[DFT (r2SCAN)] Rb2ZnSnO4 (Pca21, No. 29): formation energy per atom = -1.69 eV/atom
[DFT (r2SCAN)] hR24-WB3 (R-3m), (10-11) surface: E_vac − EF = 6.00 eV
[DFT (r2SCAN)] SmPt3Ge (P4mm): average volume per atom = 18.9 Å³/atom
[DFT (PBEsol)] Ta8Si5 (C2/c): average volume per atom = 15.6 Å³/atom
[DFT (r2SCAN)] iron monosilicide (110) (C2/m, No. 12): E_surf = 1.87 J m⁻²
[r2SCAN, against HSE06's band edges] AuScO2 (R-3m, No. 166), point defect Cr_Sc: EA − EV = 2.84 eV, depth of the deepest CTL from the closest band edge = 0.12 eV
[DFT (LDA)] Nb2N3 (Pnma, No. 62): formation energy per atom = -1.34 eV/atom
[DFT (r2SCAN)] CuAuGa2O4 (P-6m2): average volume per atom = 11.5 Å³/atom